With r²SCAN, we obtain for FeMn5Ge2 (No. 38) a N(E) within ~0.2 eV of EF of 0.604 states/eV per atom, a near-EF spin polarization of -25.97 % and a maximum atom-resolved spin moment of 3.599 Bohr magnetons.